Simulation summary

formula & case & functional & remark & energy of the initial state relative to the neutral dangling bond alone, H2 in the gas and a hole at the valence edge of Si0.5Ge0.5 [eV] \\
\hline
germanium dangling bond with two Si back-bonds and one Ge back-bond near the SiO2/Si0.5Ge0.5(001) interface, Si0.5Ge0.5 relaxed & 1.4 Å into the Si0.5Ge0.5 from interface 1, total charge +1, reaction: Ge-H + H on an anion → bare Ge + H2 & r2SCAN meta-GGA & one path at one site in one model; the reactants have a lower arrangement; the same calculation in HSE06 missed its lab check & 0.68 \\